Computed values

Calculations on the aqueous cleavage of the Al-O bond of Al(OH)2(H2O)-OSi(OH)3 (a cluster model of a silicate of Al) by NH2OH (by its O) (3 further explicit waters, etchant at 1 mol/L, a path on which the metal first binds the new group) with ωB97M-V/C-PCM//B3LYP-D4 (remark: this method missed its lab check; the metal has fewer neighbors than in many solids, so may react far more easily than its film; the metal may hold too few waters; ωB97M-V's barriers on metals are below measured ones; forms with a further bridge, which can be much lower, were left out) yield a Gibbs energy barrier at 25 °C (largest rise from the reactants or any minimum reached first) of 61.4 kJ/mol and a log10 of the Eyring rate per bond in s⁻¹ (25 °C, 1 mol/L of etchant) of 2.0.
With ωB97M-V//ωB97X-D3(BJ), we obtain for gaseous [ZnCl2]2 (name: zinc dichloride dimer) a change in the cation's energy on relaxing from the neutral's geometry of -0.23 eV and a change in the anion's energy on relaxing from the neutral's geometry (the anion is rearranged) of -1.40 eV.
Calculations on the reaction [C4H9S]* + Ru(EtCp)2 → EtCp* + [C4H9S]Ru(EtCp) (Ru(EtCp)2 = bis(ethylcyclopentadienyl)ruthenium) at a full inhibitor layer of butanethiol (bound by BuSH → C4H9S* + ½ H2; 5.6 per nm²) on clean TiN(100) surface (A = 1.78 nm², P = 10 Pa) with transition-state theory on r²SCAN+rVV10 (remark: not checked against measurements; from a constrained structure, not a true saddle; its electronic state is in doubt; the final products' energy is unknown; the reference layer relaxed to a lower form; with estimated vibrations) yield a log10 of the net rate per site in s⁻¹, ignoring competing reactions (150 °C) of -86.4, a log10 of the net rate per site in s⁻¹, ignoring competing reactions (250 °C) of -70.0 and a log10 of the net rate per site in s⁻¹, ignoring competing reactions (350 °C) of -58.9.
Calculations on a Cu monomer at a close-packed step on W(110) with r²SCAN+rVV10 (remark: the slab's magnetism may be an artefact) yield an energy at the step's foot relative to the terrace of -0.507 eV.
With PBEsol + harmonic transition-state theory on rescaled r²SCAN geometries and vibrations, we obtain for diffusion of interstitial nitrogen in scandium trialuminide (space group #221) (p(N$_{2}$) = 1 bar, dilute-solution approximation, compound formation neglected) (remark: not checked against measurements; beyond the dilute limit, so only a formal value) a log10 of the permeability in atoms/(m s) (100 °C) of 12.8, a log10 of the permeability in atoms/(m s) (400 °C) of 15.0 and a log10 of the permeability in atoms/(m s) (800 °C) of 16.2.
Calculations on the reaction Si-H* + Hf(NEt2)4 → Si-Hf(NEt2)3* + HNEt2 (ligand exchange on a hydrogen-ended surface) on H-terminated Si(100)-(2×1) with one H per dimer atom (lateral cell area of 1.18 nm²) with r²SCAN+rVV10 yield a zero-point correction to the adsorption energy before reaction of 0.00 eV and a zero-point correction to the reaction energy (from the separated reactants to the separated products) of 0.12 eV.
With HSE06, we obtain for interstitial tungsten in rhombohedral aluminium trifluoride (remark: this charge state isn't settled) a distance from the W atom to its nearest neighbour, F (charge +5) of 1.93 Å, a distance from the W atom to its nearest neighbour, F (charge +4) of 1.97 Å, a distance from the W atom to its nearest neighbour, F (charge +3) of 2.05 Å, a distance from the W atom to its nearest neighbour, F (charge +2) of 2.03 Å, a distance from the W atom to its nearest neighbour, F (charge +1) of 2.10 Å and a distance from the W atom to its nearest neighbour, F (charge 0) of 2.01 Å.
Calculations on the reaction C6H5S* + H* → PhSH at a full inhibitor layer of benzenethiol (bound by PhSH + NH2* → C6H5S* + NH3; 3.4 per nm²) on amorphous Si3N4 with 4.3 NH2 and 4.3 NH per nm² (1.16 nm² cell) with ωB97M-V//r²SCAN+rVV10 (remark: r2SCAN+rVV10 missed its lab check on layers' densities and losses; its edge-sharing tetrahedra may be unusually reactive; one patch of a glass that a learned potential made; the slab has a lower form) yield a reaction energy (to the adsorbed products) of 3.01 eV, a reaction energy (to the separated products) of 3.95 eV and a desorption energy of the gaseous product of 0.94 eV.
With ωB97M-V/SMD//B3LYP-D4 with 12 explicit outer waters, we obtain for the aqueous half-reaction [Ir(NH3)2(H2O)4]⁴⁺ + e⁻ ⇌ [Ir(NH3)2(H2O)4]³⁺ (remark: the method's mean absolute error on like measurements is 0.19 V; a ligand is largely a radical, so the oxidation state is only formal) a standard reduction potential vs SHE of 3.64 V.
Calculations on the band of the Al-N stretch of NH2 bonded to Al and Hf (one mode per cell) at the reacting site after the step N-H* + HfCl4 → N-HfCl3* + HCl on AlN(10-10), with one NH2 on each top Al and one H on each top N (0.9 nm² cell) with rev-vdW-DF2 (remark: the product may have lower forms; less sure, as it couples to atoms that were held) yield a harmonic wavenumber of 614 cm-1.
With r²SCAN+rVV10, we obtain for the reaction MoO2Cl2 → MoO2Cl* + Cl* at a full inhibitor layer of acetylacetone (enol) (bound by Hacac → C5H7O2* + ½ H2; 3.3 per nm²), less one molecule per cell, on clean Mo(110) surface (slab cell with a surface area of 1.54 nm²) (remark: not checked against measurements) a reaction energy (from the separated reactants to the adsorbed products) of -2.83 eV.
With r²SCAN+rVV10, we obtain for Ir6 cluster on Cu(111) (most stable configuration found, no reaction with the surface) (remark: this method missed its lab check; a larger cell may hold a lower, longer shape; the program warned about an electronic state) an energy to detach one atom as an isolated adatom of 2.83 eV.
With DLPNO-CCSD(T)/CBS//B3LYP-D4 plus ωB97M-V/SMD solvation, we obtain for the aqueous cleavage of the Ge-Si bond of GeH2(OH)-SiH3 (a cluster model of SiGe) by water (3 further explicit waters, in pure water, direct path with no adduct) (remark: this method missed its lab check; the change with temperature is unreliable; ωB97M-V's barriers for Ge and SiGe are far above those from measured etch rates) a log10 of the Eyring rate per bond in s⁻¹ (80 °C, in pure water) of -15.3 and a log10 of the Eyring rate per bond in s⁻¹ (160 °C, in pure water) of -11.5.
Calculations on the model's 16 Hf atoms bonded to seven O in the amorphous HfO2 in a stack of amorphous HfO2 on amorphous InGaZn4O7 with PBEsol on HSE06 geometries (remark: atoms' shifts narrowly missed their lab check; one small model of the interface; the frozen core made Hf's shifts 21% too large in test molecules) yield a mean initial-state Hf 4f binding-energy shift (relative to the mean line inside the amorphous HfO2) of 0.03 eV, a lowest initial-state Hf 4f binding-energy shift (relative to the mean line inside the amorphous HfO2) of -0.28 eV and a highest initial-state Hf 4f binding-energy shift (relative to the mean line inside the amorphous HfO2) of 0.61 eV.
Calculations on dissociative attachment (e + PbO → Pb⁻ + O, gas phase) with B2GP-PLYP-D3(BJ)//ωB97X-D3(BJ) (remark: not checked against measurements) yield a thermochemical threshold energy at 0 K of 3.81 eV.
Calculations on NbBr$_{3}$ adsorbed on the (10-12) facet of NbSi$_{2}$ with Si as the terminating layer with rev-vdW-DF2 (remark: this method missed its lab check; the surface itself rearranges) yield an adsorption energy (negative if bound) of -4.63 eV and a formation energy (against Nb(s), HBr(g) and H2(g)) of -4.96 eV.
Calculations on the initial uptake of RuO4 after the inhibitor 1,3-dimethylimidazol-2-ylidene (100 Pa; a full layer wherever it stays) on bare Cu(111) vs. methylated a-SiO$_{2}$ as a SiOCH model (2.8 nm⁻² Si-CH$_{3}$, 1.4 nm⁻² OH) (under 10 Pa of precursor) with transition-state theory on optB88-vdW//r²SCAN+rVV10 (no better than guessing on published processes) (remark: r2SCAN+rVV10 missed its lab check on sticking probabilities; first steps on ideal surfaces, not a film's selectivity; one patch of a glass that a learned potential made; the slab may have a lower form; this approach missed its lab check on selectivity; uptake on Cu(111) may be too high; uptake on SiOCH may be too low) yield a log10 of the uptake rate on Cu(111) over that on SiOCH (250 °C) of 10.5 and a log10 of the uptake rate on Cu(111) over that on SiOCH (350 °C) of 9.5.
Calculations on the reaction O-H* + O-SiH2(NHtBu)* → (O)2SiH2* + tBuNH2 (later ligand exchange; following O-H* + SiH2(NHtBu)2 → O-SiH2(NHtBu)* + tBuNH2; the grafted Si is bonded to one O of the surface) on amorphous SiO2 with 4.1 OH per nm² (1.45 nm² cell) with HSE06-D3(BJ)//r²SCAN+rVV10 (remark: not checked against measurements; may be largely strain; one patch of a glass that a learned potential made) yield a reaction energy (to the separated products) of 0.90 eV, a reaction energy (to the adsorbed products, before desorption) of 0.11 eV and a desorption energy of the gaseous product of 0.79 eV.
Calculations on the aqueous cleavage of the Sn-O bond of Sn(CH3)(OH)2-OSn(OH)2CH3 (a cluster model of a tin-oxo resist) by HF (3 further explicit waters, etchant at 1 mol/L, a path on which the metal first binds the new group) with LC-ωPBE-D3(BJ)/SMD//B3LYP-D4 (remark: this method missed its lab check; the change with temperature is unreliable; the metal has fewer neighbors than in many solids, so may react far more easily than its film; the metal may hold too few waters; ωB97M-V's barriers on metals are below measured ones; forms with a further bridge, which can be much lower, were left out) yield a log10 of the Eyring rate per bond in s⁻¹ (80 °C, 1 mol/L of etchant) of 6.3.
Calculations on the gas-phase reaction Ti(NMe2)4(AsH3) → Ti(NMe2)4 + AsH3 with ωB97M(2)//PBE0-D3(BJ) (remark: not checked against measurements; a ligand is only loosely held) yield a bond dissociation enthalpy at 298 K of 11.4 kJ/mol.
Calculations on CsCl-type ReTi (single-crystalline, specularity parameter p = 0, average over crystal orientations) with PBEsol + a Boltzmann size-effect model (remark: not checked against measurements; its bulk resistivity comes from a calculation that missed its lab check) yield a square-wire resistivity at 295 K (5 nm wide) of 17.4 μΩ cm, a square-wire resistivity at 295 K (10 nm wide) of 11.4 μΩ cm, a square-wire resistivity at 295 K (20 nm wide) of 8.27 μΩ cm and a square-wire resistivity at 295 K (50 nm wide) of 6.43 μΩ cm.
With PBEsol on HSE06 geometries, we obtain for a nickel substitutional on gallium in β-gallium sesquioxide (space group #12) (charge 0, spin 1/2, on the Ga site with 6 O at a mean 2.00 Å, about C1 symmetry, nucleus: Ni with 6 O at 1.89 to 2.12 Å, part of the defect and with the most spin) (remark: transition-metal guests' couplings missed their lab check; much of the isotropic part may be the PAW potential's error; the orbital term is left out, and may be large) an isotropic ⁶¹Ni hyperfine coupling a of 45.2 MHz.
Calculations on OH⁻ formation from MnO(OH)$_{2}$ by gas-phase DEA with loss of neutral MnO(OH) with CCSD(T)//ωB97X-D3(BJ) (remark: not checked against measurements; some of this molecule's thresholds have a large triples correction; spin-contaminated) yield a thermochemical threshold energy at 0 K of 1.63 eV.
Calculations on a Si atom (bonded to 4 O at 1.59 to 1.67 Å; 3.2 Å from the defect's centre; 1.2 Å into the amorphous SiO2 from the interface) at interstitial Hf (charge +4; 1.4 Å into the amorphous SiO2 from the interface) in a stack of m-HfO$_{2}$(001) on a-SiO$_{2}$ with PBEsol ΔSCF on HSE06 geometries (remark: atoms' shifts narrowly missed their lab check; one small model of the interface; includes a wider rearrangement of the stack; atoms move off their sites; the frozen core made Si's shifts 12% too large in test molecules) yield a core-level Si 2p binding-energy shift (relative to the mean line inside the amorphous SiO2 without the defect) of 0.89 eV, an initial-state part of the Si 2p shift (relative to the mean line inside the amorphous SiO2 without the defect) of 1.44 eV and a final-state (screening) part of the Si 2p shift (relative to the mean line inside the amorphous SiO2 without the defect) of -0.55 eV.
Calculations on the third intermediate in the aqueous cleavage of the Hf-N bond of Hf(NH2)3-NHHf(NH2)3 (a cluster model of a nitrogen-rich nitride of Hf) by HF2⁻ (3 further explicit waters, etchant at 1 mol/L, a path on which the metal first binds the new group; at this point: with the bond whole and a new group other than water on the metal) with ωB97M-V/SMD//B3LYP-D4 yield a Hf-N Wiberg bond order (bond to the leaving group) of 0.47, an intrinsic atomic orbital charge on the central Hf of 1.58 e and an intrinsic atomic orbital charge on the leaving N of -0.94 e.
With PBEsol, we obtain for a 6-atom Cu cluster on θ-TaN(0001), with a full layer of NH in the places of the next N (lowest heaped or upright form) (remark: an idealized termination) a shortest Cu-Cu distance within the cluster of 2.33 Å, a shortest distance to a surface N atom of 2.02 Å, a net Bader charge on the cluster of 0.75 e, a net Hirshfeld spin moment on the cluster of 0.0 μB and an adhesion energy against the free cluster frozen in this shape (positive if bound) of 2.95 eV.
With LAK on r²SCAN geometries, we obtain for an H atom (neighbours Zn at 1.67 Å (which has 4 O), Zn at 1.71 Å (4 O); nearest O at 2.35 and 2.45 Å) at interstitial H (charge 0; as H on metal; nearest metals Zn at 1.7 Å, Zn at 1.7 Å, Ga at 2.7 Å, Zn at 3.1 Å and In at 3.2 Å) in amorphous In-Ga-Zn oxide (In:Ga:Zn = 1:1:2) (remark: a learned potential made the glass; the structure isn't a minimum in HSE06; this form is never the stable one in HSE06) a net s spin on the atom (in its PAW sphere) of 0.142 electrons.
With r²SCAN+rVV10, we obtain for the reaction C4H9S* + H* → BuSH at a full inhibitor layer of butanethiol (bound by BuSH + OH* → C4H9S* + H2O; 2.7 per nm²) on amorphous TiO$_{2}$ with 4.1 OH/nm² (slab cell with a surface area of 1.46 nm²) (remark: this method missed its lab check on layers' densities and losses; one patch of a glass that a learned potential made; the reference surface relaxed to a lower form) a reaction energy (to the adsorbed products) of -0.25 eV, a reaction energy (to the separated products) of 0.76 eV and a desorption energy of the gaseous product of 1.01 eV.
Calculations on an O atom (bonded to 3 In and 1 Ga; 3.10 Å from the defect) at an O vacancy holding one H (charge +1; as H on metal; the missing O was bonded to 1 In, 1 Ga and 1 Zn; nearest metals Zn at 1.9 Å, In at 2.2 Å, Zn at 2.7 Å, Ga at 2.9 Å and In at 3.2 Å) in low-density a-InGaZnO$_{4}$ model with ρ = 5.24 g·cm⁻³ with r2SCAN (remark: such values missed their lab check; a learned potential made the glass) yield a quadrupole coupling C_Q of ¹⁷O of -3.52 MHz and a field-gradient asymmetry η of 0.22.
Calculations on CH4 adsorbed on Si-terminated ZrSi2(021) (axes c < a < b) with rev-vdW-DF2 (remark: this method missed its lab check) yield an adsorption energy (negative if bound) of -0.12 eV.
Calculations on the gas-phase oxidative addition Ru(PhEt) + CH3CH2I → Ru(C2H5)(PhEt)I (PhEt: ethylbenzene) with ωB97M-V//ωB97X-D3(BJ) (ωB97X-V for some structures) (remark: this method missed its lab check on transition metals' reaction enthalpies) yield a reaction enthalpy at 298 K of -299.5 kJ/mol, a Gibbs energy of reaction at 100 °C and 1 bar of -221.3 kJ/mol, a Gibbs energy of reaction at 200 °C and 1 bar of -199.9 kJ/mol, a Gibbs energy of reaction at 300 °C and 1 bar of -178.6 kJ/mol and a Gibbs energy of reaction at 400 °C and 1 bar of -157.5 kJ/mol.
With transition-state theory on rev-vdW-DF2//r²SCAN+rVV10, we obtain for the reaction C2H3O2* + H2O → AcOH + OH* at a full inhibitor layer of acetic acid (bound by AcOH → C2H3O2* + ½ H2; 7.6 per nm²) on clean Ru(0001) surface (A = 1.57 nm², P = 10 Pa) (remark: r2SCAN+rVV10 missed its lab check on layers' densities and losses; includes a rearrangement of the surface) a Arrhenius activation energy of the reaction from the adsorbed state (250 °C) of 1.14 eV and a log10 of the rate constant of the reaction from the adsorbed state in s⁻¹ (250 °C) of 2.7.